crystal & space group & case & theory & remark & result \\
\hline
MgO & Fm-3m & Ga on Mg's site next to a vacancy of O, charge 0, spin 1/2, about C4v symmetry, nucleus: Ga with 5 O at 2.23 to 2.34 Å, part of the defect and with the most spin & DFT-HSE06 & the isotropic part lacks core polarization & principal ⁶⁹Ga hyperfine value (smallest in size) 5487 MHz; principal ⁶⁹Ga hyperfine value (middle in size) 5507 MHz; principal ⁶⁹Ga hyperfine value (largest in size) 5507 MHz \\
amorphous InZnO_x (In/Zn = 5/1) & - & O atom (bonded to 4 In; 2.82 Å from the defect) at an O vacancy holding one H (charge +1; as H on metal; the missing O was bonded to 3 In; nearest metals In at 2.0 Å, In at 2.3 Å, In at 2.3 Å, Zn at 3.0 Å and In at 3.4 Å) & HSE06 on r²SCAN geometries & such values missed their lab check; a learned potential made the glass & quadrupole coupling C_Q of ¹⁷O 1.95 MHz \\
V_O–H complex near the interface of Al$_{2}$O$_{3}$ with As-terminated In$_{0.5}$Ga$_{0.5}$As(001) & - & a-Al$_{2}$O$_{3}$ region, 1.0 Å from interface 1 (top face of As-terminated In$_{0.5}$Ga$_{0.5}$As(001) facing Al$_{2}$O$_{3}$) & DFT-r2SCAN & one site in one model; one charge is only metastable; the glass itself may hold the carrier; the same calculation in HSE06 missed its lab check & transition level above valence band of In0.5Ga0.5As (+1/0) 0.68 eV; transition level above valence band of In0.5Ga0.5As (+1/-1) 0.31 eV; transition level above valence band of In0.5Ga0.5As (0/-1) -0.05 eV \\
amorphous In-Zn oxide (In:Zn = 2:1) & - & O atom (bonded to 3 In at 2.07 to 2.20 Å), defect-free, quenched sample 5 & HSE06 on r²SCAN geometries & such values missed their lab check; a learned potential made the glass; the sign means little, as η is near 1 & quadrupole coupling C_Q of ¹⁷O -3.48 MHz \\
a-In–Ga–Zn–O with cation ratio In:Ga:Zn = 2:1:2 & - & In atom (bonded to 6 O; 2.61 Å from the defect) at interstitial H (charge -1; as a hydroxyl; nearest metals Zn at 2.6 Å, In at 2.6 Å, In at 2.9 Å, In at 2.9 Å and In at 3.0 Å) & HSE06 on r²SCAN geometries & such values missed their lab check, which had only other elements; a learned potential made the glass; it may ionize in a larger cell; metals trap two of the electrons, and in HSE06 such forms are almost never as stable as charge +1 & quadrupole coupling C_Q of ¹¹⁵In -96 MHz \\
α-cristobalite SiO2(101) with 4.9 single silanols per nm² & - & band of the O-H stretch of hydrogen-bonded OH bonded to Al and Si (one mode per cell) at the reacting site after the step O-SiMe3* + AlMe3 → O-AlMe2* + SiMe4 (earlier: SiMe3(NMe2) binds at O-H and loses NMe2 as HNMe2), 1.6 nm² cell & DFT-PBEsol & such values missed their lab check in r2SCAN+rVV10; the product may have lower forms & harmonic wavenumber 3243 cm-1 \\
Si(100)-(2×1), with one H on each dimer atom & - & reaction Si-H* + SbCl3 → Si-SbCl2* + HCl (ligand exchange on a hydrogen-ended surface), 1.18 nm² cell & HSE06-D3(BJ)//r²SCAN+rVV10 & not checked against measurements & adsorption energy before reaction (negative if bound) -0.66 eV; reaction energy (from the separated reactants to the separated products) -0.25 eV; reaction energy (from the separated reactants to the adsorbed products, before desorption) -0.35 eV; desorption energy of the gaseous product 0.10 eV \\
MoC & P-6m2 & $\mathrm{Li_{Mo}}$ & PBEsol on r²SCAN geometries & not checked against measurements & solution energy (against bulk Li and bulk Mo) 3.95 eV \\
HF$_{2}$⁻ attack on an InCl$_{2}$(H$_{2}$O)-OIn(OH)$_{2}$(H$_{2}$O) cluster representing In$_{2}$O$_{3}$ with In–O bond rupture in aqueous medium & - & plus 3 explicit H2O, etchant conc. 1 M, route beginning with attachment of the incoming group to the metal & r²SCAN-D4/SMD//B3LYP-D4 & this method missed its lab check; includes the metal's uptake of water; the metal may hold too few waters; forms with a further bridge, which can be much lower, were left out & Gibbs energy of the third intermediate relative to the separated reactants (with the bond whole and a new group other than water on the metal, 25 °C) -60.6 kJ/mol; Gibbs energy of the fourth transition state relative to the separated reactants (In-O breaks and H transfer, 25 °C) -57.3 kJ/mol; Gibbs energy of the product complex relative to the separated reactants (25 °C) -62.6 kJ/mol \\
Si-Si cleavage reaction between F⁻(aq) and the SiF$_{3}$-SiH$_{2}$SiH$_{3}$ cluster model of silicon & - & plus 3 explicit H2O, etchant conc. 1 M, proceeding associatively & ωB97M-V/C-PCM//B3LYP-D4 & this method missed its lab check & Gibbs energy of the product complex relative to the separated reactants (25 °C) -134.8 kJ/mol \\
H-covered GaN(0001)-(2×2) surface with N adatoms & - & neutral Sb atom on N's site, A = 1.05 nm² per surface cell & r²SCAN+rVV10 & - & mean length of the Sb atom's bonds to the host (in the sixth atomic layer) 2.52 Å \\
PH$_{3}$/MoSi$_{2}$(10-11) (hexagonal phase, Si termination) & - & - & RPBE//rev-vdW-DF2 & the same calculation in rev-vdW-DF2 missed its lab check on binding energies & harmonic free energy of adsorption at 10 Pa (200 °C) 0.82 eV; harmonic free energy of adsorption at 10 Pa (300 °C) 1.06 eV; harmonic free energy of adsorption at 10 Pa (400 °C) 1.30 eV \\